{"formula": "Sc6PdSn2", "sg": "P-62m", "xc": "r2SCAN", "incompressibility [GPa]": 77}
{"formula": "MgPd4PtSb", "sg": "P4/mmm", "xc": "r2SCAN", "incompressibility [GPa]": 149}
{"formula": "W2Mo3", "sg": "I4/mmm", "xc": "r2SCAN", "incompressibility [GPa]": 292}
{"formula": "Mg2Ga2Te2S3", "sg": "P-3m1", "xc": "r²SCAN+rVV10", "incompressibility [GPa]": 37}
{"formula": "Mg2Fe3Sb", "sg": "R-3m", "xc": "r2SCAN", "incompressibility [GPa]": 92}
{"formula": "Mg3Zr13", "sg": "Amm2", "xc": "r2SCAN", "incompressibility [GPa]": 80}
{"formula": "Zn2Ge3O8", "sg": "P4_332", "xc": "r2SCAN", "incompressibility [GPa]": 163}
{"formula": "BaLaMg4", "sg": "F-43m", "xc": "r2SCAN", "incompressibility [GPa]": 30}
{"formula": "PdAuSn2", "sg": "P-3m1", "xc": "r2SCAN", "incompressibility [GPa]": 103}
{"formula": "Ba5HfN4F2", "sg": "Amm2", "xc": "r2SCAN", "incompressibility [GPa]": 60}
{"formula": "CaPd3Cu2", "sg": "P6/mmm", "xc": "r2SCAN", "incompressibility [GPa]": 121}
{"formula": "Sr4MnFe3O12", "sg": "Im-3m", "xc": "r²SCAN+U", "incompressibility [GPa]": 160}
{"formula": "Th3As4", "sg": "I-43d", "xc": "r²SCAN+rVV10", "incompressibility [GPa]": 105}
{"formula": "In2Te", "sg": "Cmcm", "xc": "r²SCAN+rVV10", "incompressibility [GPa]": 35}
{"formula": "BaSr3Co4O12", "sg": "P1", "xc": "r²SCAN+U", "incompressibility [GPa]": 88}
{"formula": "Y6Rh2Te3S", "sg": "C2/m", "xc": "r²SCAN+rVV10", "incompressibility [GPa]": 72}
{"formula": "LaMoPO", "sg": "P4/nmm", "xc": "r2SCAN", "incompressibility [GPa]": 113}
{"formula": "Mg5Pd4Al", "sg": "P4/mmm", "xc": "r2SCAN", "incompressibility [GPa]": 90}
{"formula": "MnNiSb4", "sg": "P2/m", "xc": "r2SCAN", "incompressibility [GPa]": 66}
{"formula": "Ba2CrNbO6", "sg": "Fm-3m", "xc": "r²SCAN+U", "incompressibility [GPa]": 170}
{"formula": "La4Y5Sc2", "sg": "C2/m", "xc": "r2SCAN", "incompressibility [GPa]": 34}
{"formula": "Ge(SO4)2", "sg": "C2/m", "xc": "r²SCAN+rVV10", "incompressibility [GPa]": 26}
{"formula": "Ta4BTe8", "sg": "Pbam", "xc": "r²SCAN+rVV10", "incompressibility [GPa]": 29}
{"formula": "Sr2CaPt2", "sg": "P4/mbm", "xc": "r2SCAN", "incompressibility [GPa]": 51}
{"formula": "Ti3Mn", "sg": "Immm", "xc": "r2SCAN", "incompressibility [GPa]": 144}
{"formula": "TlBa2PrCu2O7", "sg": "P4/mmm", "xc": "r2SCAN", "incompressibility [GPa]": 112}
{"formula": "TmCo12B6", "sg": "R-3m", "xc": "r2SCAN", "incompressibility [GPa]": 218}
{"formula": "TiRhIr2", "sg": "P4/mmm", "xc": "r2SCAN", "incompressibility [GPa]": 297}
{"formula": "LuAlO3", "sg": "Pnma", "xc": "r2SCAN", "incompressibility [GPa]": 221}
{"formula": "Al10Ge2O19", "sg": "Cmc2_1", "xc": "r2SCAN", "incompressibility [GPa]": 157}
{"formula": "Y3ZnN", "sg": "Pm-3m", "xc": "r2SCAN", "incompressibility [GPa]": 87}
{"formula": "SrIn5Ga2", "sg": "Immm", "xc": "r2SCAN", "incompressibility [GPa]": 42}